crystal & system & theory & remark & result \\
\hline
near-interface Ga dangling bond with three N back-bonds at Si$_{3}$N$_{4}$ on both polar faces of GaN & 0.6 Å from the Si$_{3}$N$_{4}$/Ga-face GaN(0001) interface (interface 1), on the GaN side & HSE06 & one site in one model; this method failed its lab check on Si and SiC & transition level above valence band of GaN (+1/0) 2.56 eV; transition level below conduction band of GaN (+1/0) 0.65 eV; transition level above valence band of amorphous Si3N4 (+1/0) 2.02 eV; transition level below conduction band of amorphous Si3N4 (+1/0) 2.42 eV; transition level above valence band of GaN (0/-1) 3.11 eV; transition level below conduction band of GaN (0/-1) 0.10 eV \\
H-terminated Si(001)-(2×1) & loss peak (mostly the Si-H stretch of SiH2 bonded to two Si; the lower in wavenumber of 2 such) in the infrared difference spectrum (after less before, reacting groups only, field normal to the surface, 20 cm-1 line width) of the step H* + H* → H2(g) (with both atoms from the first of two neighbouring top atoms that aren't dimerised (SiH-H and GeH-H); each site atom also has an outer H), lateral cell size 2.4 nm² & r²SCAN+rVV10 & the product may have lower forms & harmonic wavenumber 2162 cm-1 \\
bare monoclinic HfO2(001) & surface Hf atom (bonded to 5 O, and to 2 O of the adsorbate; 1.1 Å below the adsorbate-free surface's top heavy atom) beside reacted acetic acid (split into C2H3O (on Hf and O) and OH (on Hf)), coverage 0.95 per nm² & r²SCAN ΔSCF on r²SCAN+rVV10 geometries & its lab check passed, but had no case like this; the surface is metastable, as it has a lower form; other products may be lower; less sure for a transition metal in a compound & core-level Hf 4f7/2 binding-energy shift (relative to the substrate's own line) 0.15 eV; initial-state part of the Hf 4f7/2 shift (relative to the substrate's own line) -0.05 eV; final-state (screening) part of the Hf 4f7/2 shift (relative to the substrate's own line) 0.20 eV \\
CH$_{2}$CCH$_{2}$(ads) → CH$_{2}$CCH(ads) + H(ads) on ε-TaN(10$\bar{1}$1) (N termination) & - & harmonic transition-state theory on RPBE//rev-vdW-DF2 & - & log10 of the forward rate constant in s⁻¹ (200 °C) 9.2; log10 of the forward rate constant in s⁻¹ (300 °C) 9.9; log10 of the forward rate constant in s⁻¹ (400 °C) 10.4; log10 of the backward rate constant in s⁻¹ (300 °C, per site at unit coverages) 2.8; log10 of the reaction probability per collision from the gas (300 °C) 0.0 \\